DFT results

With HISS, we obtain for orthorhombic CdHg₂ZnTe₄ in Amm2 a calculated band gap Eg of 1.09 eV.

Calculations on CuSnAs in P63mc with r2SCAN yield an E_form of 0.08 eV per atom.

Calculations on rhombohedral In₇PAs₆ in R3m with LDA (remark: doubtful: it includes the strain energy of another functional's geometry) yield an E_form of -0.20 eV per atom.

With r²SCAN+rVV10, we obtain for monoclinic MoNbW₂C₂ in Pm a density of states within about 0.2 eV of the Fermi energy of 0.388 states/eV per atom.

Calculations on tetragonal Ta₂Cu in I4/mcm with PBEsol yield an incompressibility of 216 GPa.

Calculations on tetragonal Ba₂TaSnO₆ in P4/mmm (uniaxial strain ε = +1.5% along [110]) with r2SCAN yield a min. optical phonon freq. at Γ (imag. as negative) of 36.82 1/cm.

Calculations on trigonal Ru₇Al₂ in P3̄m1 with PBEsol yield a net spin moment of 0.17 μB per atom.

Calculations on Zr2PbO2 in I4/mmm with PBEsol+SOC yield a density of states within about 0.4 eV of the Fermi energy of 0.488 states/eV per atom.